Computed values

According to HSE06, InMnS3Zr (Cmcm, No. 63) has a computed band gap of 0.00 eV.
According to GW (G0W0 from r2SCAN), Ba3NP (P6_3/mmc, No. 194) has a computed band gap of 1.54 eV.
According to r2SCAN, Ca4Pd2Zn3 (C2/m, No. 12) has a computed band gap of 0.00 eV.
At the HSE06 level, GePdTe (Pca2_1, No. 29) shows a computed band gap of 0.00 eV.
According to r2SCAN, Nb2Co2In (P4/mbm) has a computed band gap of 0.00 eV.
According to r2SCAN, Li3PmS6Tb2 (C2/m, No. 12) (remark: 4f levels left out) has a computed band gap of 2.24 eV.
According to HSE06, Mg2O6TeZn (R3, No. 146) has a computed band gap of 4.17 eV.
According to HSE06, NaO6PW (P2_1/c, No. 14) has a computed band gap of 5.12 eV.
At the HSE06 level, Cs4Rb3NaH8 (R-3m) shows a computed band gap of 2.90 eV.
According to HSE06, KInSe (Cmcm) has a computed band gap of 0.58 eV.
At the r2SCAN level, CHf3N2 (P-3m1, No. 164) shows a computed band gap of 0.00 eV.
At the r2SCAN+U level, Ni2O6PoRb2 (C2/m, No. 12) shows a computed band gap of 1.60 eV.